When copper gallium telluride (#8) is calculated with HSE06, the electronic density of states near the Fermi level (within about 0.4 eV) is 0.075 states/eV per atom.
We ran PBEsol on Y6CN2O3 (#12) and found that its electronic density of states near the Fermi level (within about 0.4 eV) is 0.196 states/eV per atom, its modulus of rigidity (Hill average) is 110.8 GPa, its E_VRH is 269.8 GPa, its largest normal-mode wavenumber at the simulation cell's Brillouin-zone center is 531.9 cm⁻¹, its ΔE_mix vs. R-3m Y2NO and R-3m Y2CO is -29.90 meV atom⁻¹ and its Poisson's ratio (Hill) is 0.217.
We ran LDA (VWN) on the La-Au-Al compound LaAuAl (#44) and found that its electronic density of states near the Fermi level (within about 0.4 eV) is 0.673 states/eV per atom.
When ordered Sn2Se1.5S1.5 (#10) is calculated with HSE06, the electronic density of states near the Fermi level (within about 0.4 eV) is 0.306 states/eV per atom.